{"compound": "Cl_O in amorphous Ga-Zn oxide (Ga:Zn = 1:5)", "system": "mean over sites", "method": "r2SCAN", "remark": "a learned potential made the glass; not checked against measurements; some of its traps are shallow in r2SCAN, and may ionise in a larger cell", "(+/−) level's depth below the conduction band minimum [eV]": -0.58}
{"compound": "NbCl4–Cl bond-breaking step NbCl5* → NbCl4* + Cl* on Si-terminated NbSi2(10-12) with 6.5 CH3 nm⁻² preadsorbed", "system": "1.53 nm² cell", "method": "rev-vdW-DF2", "remark": "the surface itself rearranges; the layer rearranges into a higher form than its reference, and a lower one may exist; may include a further rebuilding of the surface; getting through the layer probably has a higher barrier", "stretched Nb-Cl bond length in the TS geometry (bond breaking) [Å]": 3.13, "magnitude of the TS imaginary frequency with the slab atoms held fixed [cm⁻¹]": 62, "net Bader charge of the adsorbate at the transition state [e]": -1.60, "ΔZPE‡ (forward) [eV]": 0.02}
{"compound": "bond cleavage in adsorbed CH3CH2CH2CH yielding CH3CH2CH2C* + H* on the Mo/Si termination of tetragonal MoSi2(110)", "method": "r2SCAN+rVV10//rev-vdW-DF2", "remark": "the same calculation in rev-vdW-DF2 missed its lab check", "Ea from the adsorbed reactant [eV]": 0.29}
{"compound": "bare Ru(0001)", "system": "band of the antisymmetric C-H stretch of CH3 bonded to C (4 modes per cell) at the reacting site before the step ZnEt* → Zn* + Et* (earlier: ZnEt2 dissociates at its bond to Et), 1.0 nm² cell", "method": "r2SCAN+rVV10", "average length of the stretching bonds [Å]": 1.095, "Cartesian harmonic force constant k coupling the two atoms along their bond [eV/Å²]": 29.4}